{"compound": "Ru", "space_group": "P63/mmc", "system": "Mn impurity on the (0001) surface, close-packed A step with fourfold microfacet, stepped (01-19) without reconstruction (A and B steps alternate, average terrace width 10.5 Å), step-attached Mn_ad, 8.1 Å of step per adatom", "method": "PBEsol", "magnetic moment on the Mn atom [μB]": 3.5}
{"compound": "TiB2", "space_group": "P6/mmm", "system": "substitutional Mn impurity at the Ti site", "method": "PBEsol on r2SCAN geometries", "magnetic moment on the Mn atom [μB]": 2.18}
{"compound": "NbB2", "space_group": "P6/mmm", "system": "Mn diffusing by the vacancy mechanism, on the Nb sublattice, in a pair with one Nb vacancy", "method": "optB86b-vdW on r2SCAN geometries", "local magnetic moment on Mn in the transition state [μB]": 1.92}
{"compound": "VN", "space_group": "P-6m2", "system": "Mn diffusing by the vacancy mechanism, on the V sublattice, in a pair with one V vacancy", "method": "optB86b-vdW on r2SCAN geometries", "local magnetic moment on Mn in the transition state [μB]": 0.4}
{"compound": "Mo2C", "space_group": "Pbcn", "system": "Mn diffusing by the vacancy mechanism, replacing molybdenum, paired with a molybdenum vacancy, with a < c < b", "method": "optB86b-vdW on r2SCAN geometries", "local magnetic moment on Mn in the transition state [μB]": 2.45}
{"compound": "TiAl3", "space_group": "I4/mmm", "system": "Mn diffusing by the vacancy mechanism, from substitutional Mn on the Al sublattice plus an Al vacancy, the most stable pair having Mn on an Ti site", "method": "RPBE on r2SCAN geometries", "Mn magnetic moment in the lowest-energy configuration [μB]": 2.73}